WP (No. 187) by PET-OMat-S (machine-learned potential) → heat of formation -0.41 eV per atom
WZr$_{3}$Te$_{8}$ (No. 187) by rVV10 → heat of formation -0.50 eV per atom
In$_{2}$PBr (No. 187) by PBE (remark: doubtful: it includes the strain energy of another functional's geometry) → heat of formation -0.24 eV per atom
LiAuS$_{2}$ (No. 58) by LDA → heat of formation -0.58 eV per atom